Computed values

According to rev-vdW-DF2, LaCu2InO4 in P-3m1 has a volume per atom of 16 Å^3/atom. At the OFR2 level, ordered MgSiP₀.₅Sb₀.₅As in C2 shows an average electron effective mass of 0.29 m_0. At the PET-MAD-S 1.6+D3(BJ) (machine-learned potential) level, KLiTe in P6̄m2 shows a lowest zone-centre optic mode frequency (negative when imaginary) of 102.4 cm^-1, an orientation-averaged phonon thermal conductivity at room temperature of 3.215 W/(m K), a phonon thermal conductivity perpendicular to the c-axis at room temperature of 4.040 W/(m K), a lattice thermal conductivity κ_L along c at room temperature of 1.566 W/(m K) and an average lattice thermal conductivity of the isotopically pure crystal at room temperature of 3.365 W/(m K). According to r2SCAN meta-GGA, CaNi₂LiZn₂ in P3̄m1 (remark: without LO-TO splitting) has a highest phonon wavenumber at q = 0 (without LO–TO splitting) of 384 cm^-1. According to DFT (PBEsol), LiZnSBr in P3m1 has a C13 of 25.20 GPa, a C33 of 65.62 GPa, a C44 of 10.17 GPa, a Poisson's ratio from the Hill-averaged bulk and shear moduli of 0.335, an isotropic aggregate V_P of 4.312 km s⁻¹ and an isotropic aggregate V_S of 2.148 km s⁻¹. At the r2SCAN+SOC level, TiTe₃ in P2₁/m shows a density of states within about 0.4 eV of the Fermi energy of 0.336 states/eV per atom. According to AM05, TiTaSi₂ in Immm has a density of states within about 0.2 eV of the Fermi energy of 0.466 states/eV per atom and a Fermi velocity averaged over the Fermi surface of 5.697 10⁵ m/s. According to r2SCAN meta-GGA, GdLiO₂ in R3̄m has a formation energy from the elements of -3.0 eV per atom. At the r2SCAN+SOC level, Rb₂PdS₂ in Immm (-0.5% uniaxial strain along [100]) shows a strain energy per atom of 0.192 meV atom⁻¹ and a uniaxial stress σ (positive in tension) of -0.464 GPa. At the DD-PBE0 level, BeZnTe2 in R3m (+4.5% biaxial strain in the (0001) plane) shows a computed direct band gap of 2.215 eV. According to HSE06 hybrid DFT, VCr₇ in I4/mmm has a volume per atom of 11 Å^3/atom. According to WC, ordered RbNa₀.₅Li₀.₅Se in P4̄m2 has a lowest zone-centre optic mode frequency (negative when imaginary) of 60.33 cm^-1.